* MgO [Fm-3m], vanadium (V, which isn't a vacancy) on Mg's site, net spin 1 μB at charge +2 and 2 μB at charge +1: HSE06 (+2/+1) level relative to the valence band maximum 1.81 eV, (+2/+1) level's depth below the conduction band minimum 4.73 eV